{"formula": "Li2HgCl4", "sg": "P-42m", "xc": "r2SCAN+rVV10", "Li-site Vzz [×10²¹ V/m²]": -0.008, "lithium electric field gradient (EFG) asymmetry parameter": 0.68, "magnitude of the Li quadrupole coupling constant [MHz]": 0.0075, "highest ν_NQR(Li) [MHz]": 0.0041, "Cl-site Vzz [×10²¹ V/m²]": 12.4, "chlorine electric field gradient (EFG) asymmetry parameter": 0.34}
{"formula": "Au11PtBa", "sg": "C2/m", "xc": "r2SCAN", "Ba-site Vzz [×10²¹ V/m²]": -2.43, "barium electric field gradient (EFG) asymmetry parameter": 0.20, "magnitude of the Ba quadrupole coupling constant [MHz]": 13.9, "highest ν_NQR(Ba) [MHz]": 6.99}
{"formula": "LaScPd2Si2", "sg": "P-3m1", "xc": "r2SCAN", "Si-site Vzz [×10²¹ V/m²]": 3.17, "silicon electric field gradient (EFG) asymmetry parameter": 0.00}
{"formula": "Hf3Co6Si2", "sg": "Im-3m", "xc": "r2SCAN", "Hf-site Vzz [×10²¹ V/m²]": 3.18, "hafnium electric field gradient (EFG) asymmetry parameter": 0.00, "magnitude of the Hf quadrupole coupling constant [MHz]": 259, "highest ν_NQR(Hf) [MHz]": 55.4, "Co-site Vzz [×10²¹ V/m²]": -2.27, "cobalt electric field gradient (EFG) asymmetry parameter": 1}